Computed values

Task: estimate the HSE06 result for Hf3MgN4 in No. 221.
Answer: density of states within about 0.2 eV of the Fermi energy 0.128 states/eV per atom

Task: estimate the rVV10 result for Te4V in No. 15.
Answer: density of states within about 0.4 eV of the Fermi energy 0.501 states/eV per atom, degree of spin polarisation around EF -5.97 % and maximum local spin moment 0.369 μ_B

Task: estimate the HSE06 result for barium molybdate in No. 11.
Answer: Ba–neighbour distance averaged over the 9 closest atoms 2.886 Å

Q: What does LDA give for AlC2RuZr4 in No. 187?
A: The ΔHf is -0.59 eV/atom.

Q: What does optPBE-vdW give for Ga2NSb in No. 26 (+2.4% uniaxial strain along [100], other dimensions held)?
A: The density of states within about 0.2 eV of the Fermi energy is 0.223 states/eV per atom, the strain energy is 3.623 meV atom⁻¹ and the axial stress under uniaxial loading (tensile positive) is 2.424 GPa.

Task: estimate the GGA-PBEsol result for CuPd4Si3 in No. 123.
Answer: theoretical band gap Eg 0.00 eV

Q: What does r²SCAN give for Cs2LaLuS4 in No. 164?
A: The a is 4.164 Å, the c-axis length is 16.14 Å, the density ρ is 4.851 g/cm^3 and the avg. NN distance rNN is 2.996 Å.

Q: What does r²SCAN give for CuNa2PS4 in No. 121 (remark: without LO-TO splitting)?
A: The top zone-centre optical mode is 521 cm^-1.

Q: What does MS1 give for Ag2HfZn3 in No. 123?
A: The ΔHf is -0.13 eV/atom.

Q: What does rev-vdW-DF2 give for As2S2Se in No. 160?
A: The Hill shear modulus is 26.91 GPa, the VRH Young's modulus is 66.18 GPa, the elastic stiffness coefficient c11 is 120.6 GPa, the elastic stiffness coefficient c12 is 30.96 GPa and the elastic stiffness coefficient c13 is 19.89 GPa.

Task: estimate the r²SCAN result for F6NiSr in No. 166.
Answer: ΔHf -2.75 eV/atom

Task: estimate the r2SCAN+rVV10 result for Ta3W5 in No. 229.
Answer: density of states within about 0.2 eV of the Fermi energy 0.491 states/eV per atom

Task: estimate the HSE12 result for MgTiZn2 in No. 225.
Answer: lowest zone-center optical phonon frequency (negative if imaginary) 143.3 cm^-1

Q: What does HSE06 give for Lu5In in P4/mmm?
A: The theoretical band gap Eg is 0.00 eV.

Q: What does r²SCAN give for Al4P3N in R3m?
A: The ΔHf is -0.70 eV/atom.

Q: What does r²SCAN give for GaInO3 in No. 36 (remark: doubtful: it includes the strain energy of another functional's geometry)?
A: The ΔHf is -1.91 eV/atom.

Q: What does GGA-PBEsol give for anti-Ruddlesden-Popper Ca4OSb2 in No. 139 (remark: doubtful)?
A: The ε(0) is 27.0.

Task: estimate the r²SCAN result for Hg2Mg2Se3Te in No. 115 (-1.6% biaxial strain in the (100) plane).
Answer: volume per atom 28.8 A^3/atom

Q: What does r²SCAN give for CoFe2Ir6 in No. 162 (+4.5% biaxial strain in the (0001) plane)?
A: The density of states within about 0.2 eV of the Fermi energy is 0.887 states/eV per atom, the degree of spin polarisation around EF is -4.04 %, the maximum local spin moment is 3.244 μ_B, the strain energy is 95.72 meV atom⁻¹ and the mean in-plane normal stress in the tension-positive convention is 22.40 GPa.

Task: estimate the HSE06 result for ordered Ta0.2Nb0.8 in No. 139 (on the lattice of TaMo4).
Answer: density of states within about 0.2 eV of the Fermi energy 1.085 states/eV per atom

Q: What does WC give for HfPt in No. 11 (remark: doubtful: it includes the strain energy of another functional's geometry)?
A: The ΔHf is -1.13 eV/atom.
Experimentally, HfPt (phase not stated) has a formation enthalpy of -226.7 kJ/mol (crystal structure not reported).

Q: What does r2SCAN+rVV10 give for Al5Ti2W in No. 25?
A: The density of states within about 0.2 eV of the Fermi energy is 0.520 states/eV per atom.

Q: What does r²SCAN give for Au2Ca5O8 in No. 139?
A: The lowest zone-center optical phonon frequency (negative if imaginary) is -75.38 cm^-1.

Task: estimate the r2SCAN+D3(BJ)-ATM+SOC result for C3NTi3V in No. 38.
Answer: volume per atom 9.6 A^3/atom

Q: What does vdW-DF-C09 give for FO2Pd in No. 20?
A: The volume per atom is 11.2 A^3/atom.

Q: What does vdW-DF3-opt2 give for CdCsI6Y in No. 149 (remark: doubtful: it relaxed to a cell whose proportions differ from the given one's by over 8%)?
A: The ΔHf is -1.46 eV/atom.

Task: estimate the SevenNet-l3i5 (machine-learned potential) result for Al3GaIn2N6 in No. 157.
Answer: bulk modulus B0 161 GPa

Task: estimate the GGA-PBEsol result for ReRh2 in Immm.
Answer: lowest zone-center optical phonon frequency (negative if imaginary) 140.4 cm^-1, electron-phonon coupling strength λ 0.530 and electron mean free path (EMFP) at 300 K 6.102 nm

Q: What does SevenNet-0 (machine-learned potential) give for MgZn4O5 in R-3m?
A: The Hill shear modulus is 52.02 GPa, the VRH Young's modulus is 141.7 GPa, the elastic stiffness coefficient c11 is 259.3 GPa, the elastic stiffness coefficient c12 is 133.7 GPa, the elastic stiffness coefficient c13 is 119.8 GPa and the elastic stiffness coefficient c33 is 273.4 GPa.

Task: estimate the PET-MAD-S 1.6 (machine-learned potential) result for AgAu2In6Ni3 in No. 148 (+1.5% biaxial strain in the (0001) plane).
Answer: lowest zone-center optical phonon frequency (negative if imaginary) 54.81 cm^-1

Q: What does WC give for mercury(II) molybdate in No. 15 (+2.4% uniaxial strain along [100])?
A: The theoretical band gap Eg is 1.68 eV.

Q: What does r2SCAN+D3(BJ) give for F6KNaTi in No. 149?
A: The theoretical band gap Eg is 5.63 eV.